DFT results

At the r2SCAN level, H at the Σ5 (310)[001] symmetric tilt grain boundary in bcc W (interstitial, 6.3 solute atoms per nm²) shows a minimum H-W distance of 1.95 Å, a QTAIM (Bader) atomic charge of the H solute of -0.45 e and a change in grain boundary normal expansion with respect to the clean boundary of 0.05 Å.